1. Aurivillius-phase Bi₄O₁₈Sr₂Ti₅ [Aea2]: r2SCAN, on the structure from HSE06 ε∞ (r2SCAN) 5.77
2. Ag2BeSiTe4 [I-4]: r2SCAN, on the structure from r2SCANh ε∞ (r2SCAN) 8.92
3. cubic ordered Ga₀.₂₅Al₀.₇₅Sb [P4̄3m]: r2SCAN, on the structure from HSEsol ε∞ (r2SCAN) 11.07
4. monoclinic Cu₂SiTe₃ [Cc]: r2SCAN, on the structure from r2SCANh ε∞ (r2SCAN) 13.99
5. zircon-type O₄VY: r2SCAN, on the structure from r2SCANh ε∞ (r2SCAN) 3.95
6. Li2CdGeS4 [Pmn21]: r2SCAN, on the structure from r2SCAN ε∞ (r2SCAN) 4.54